Simulation summary

At the revTPSS level, Pb substituting for Al (site 3 of 4) in Ga2Al4P5As [Cm] (1 in 12) (remark: doubtful: it includes the strain energy of another functional's geometry) shows a substitution energy of 2.65 eV. According to HSE12s+SOC, the (100) surface of Tl4InBr5 [I4/m] (5.2 Å film) has an electron affinity of 2.78 eV. According to hybrid DFT (HSE06), a (11-20)-oriented rhombohedral Ba2PI surface [No. 166] (9.4-Å-thick slab) has an electron affinity of 1.53 eV. According to DFT (r2SCAN), a V_Y^{0} center in trigonal YAuSi [No. 157] (supercell size: 27 atoms) has a density of states within about 0.4 eV of the Fermi level of 0.328 states/eV per atom. At the DFT (r2SCAN) level, a Zn_Mg^{0} center in tetragonal SrMgPt2Zn [No. 119] (supercell size: 25 atoms) shows a mean outward shift of the defect site's first shell of neighbours of -0.023 Å and a largest shift of a host atom of 0.061 Å. According to DFT (PBEsol), a N_i^{0} center in monoclinic YNi4Zn8 [No. 12] (supercell size: 26 atoms) has a density of states within about 0.4 eV of the Fermi level of 0.439 states/eV per atom. At the r²SCAN+D3(BJ) level, a two-dimensional (2D) nanosheet of trigonal AlAsSiS [No. 156] (2-layer slab) (remark: doubtful) shows an ionization potential of 6.00 eV. At the DFT (LDA) level, an O_N center (next to 3 Al and 3 Y) in monoclinic Y3Sc2Al2N7 [No. 12] (sublattice concentration 1/21) (remark: doubtful: it includes the strain energy of another functional's geometry) shows a substitution energy of -3.28 eV. According to hybrid DFT (HSE06), a (110)-oriented tetragonal Hf4CoAg surface [No. 123] (6.7-Å-thick slab) has a calculated band gap of 0.00 eV. At the PET-OMat-S (machine-learned potential) level, a Lu_Sn center in diamond cubic tin (sublattice concentration 1/32) shows a substitution energy of 0.62 eV. At the mBEEF level, a (100)-oriented tetragonal SrMgAu5 surface [No. 119] (3.6-Å-thick slab) (remark: doubtful: it includes the strain energy of another functional's geometry) shows a surface energy of 0.91 J/m². At the DFT (r2SCAN) level, a (11-20)-oriented trigonal Ti3VAl2N2 surface [No. 156] (4.4-Å-thick slab) shows a surface energy of 2.30 J/m². At the PET-OMAD-S (machine-learned potential) level, rhombohedral BaPd2Ge [No. 166] shows an elastic constant C44 of 12.80 GPa, a Poisson's ratio (Hill average) of 0.350, a longitudinal speed of sound in a polycrystal of 3.453 km/s, a transverse speed of sound in a polycrystal of 1.658 km/s and an elastic Debye temperature of 195.9 K. At the HSE12s level, the (110) surface of Ta8Ir [I4/mmm] (6.8 Å film) shows a calculated band gap of 0.00 eV. According to DFT (LDA), a V_As^{0} center in tetragonal YAsTe [No. 129] (48-atom supercell, referenced to the pure elements) (remark: doubtful: it includes the strain energy of another functional's geometry) has a defect formation energy of 1.47 eV. According to r²SCAN+D3(BJ)-ATM, a V_Cu^{0} center in monoclinic Sc2CuGa2 [No. 12] (30-atom supercell, referenced to the pure elements) has a defect formation energy of 1.56 eV.